First-principles data

With PBEsol, we obtain for Mn4PtNi5 [C2/m] an average of the 12 shortest interatomic distances from the Mn site of 2.578 Å. With PBEsol, we obtain for Mn2Pt2Ni7 [C2/m] an average of the 12 shortest interatomic distances from the Mn site of 2.521 Å. With r2SCAN, we obtain for CoFe$_{2}$Mn$_{3}$ [P2/m] (remark: not the ground state; doubtful) an average of the 12 shortest interatomic distances from the Mn site of 2.430 Å. With PBEsol, we obtain for CrIr$_{2}$Mn [P2/m] an average of the 12 shortest interatomic distances from the Mn site of 2.588 Å. Calculations on CoMn2Ni6 [C2/m] with PBEsol yield an average of the 12 shortest interatomic distances from the Mn site of 2.480 Å. With PBEsol, we obtain for Co$_{2}$MnNi$_{2}$Pt$_{5}$ [P2/m] an average of the 12 shortest interatomic distances from the Mn site of 2.660 Å. Calculations on Ag$_{4}$Au$_{5}$Mn [P2/m] with r2SCAN (remark: not the ground state) yield an average of the 12 shortest interatomic distances from the Mn site of 2.859 Å.